Simulation summary

DFT-HSE06 predicts that an orthorhombic VPd₅(010) slab in Cmmm, #65 (17.1 Å film) (remark: doubtful: it includes the strain energy of another functional's geometry) has a surface energy of 1.25 J/m².
EV93 predicts that monoclinic Mg₂Pd₃Zn₄ in C2/m, #12 has a density of states within about 0.2 eV of the Fermi level of 0.294 states/eV per atom.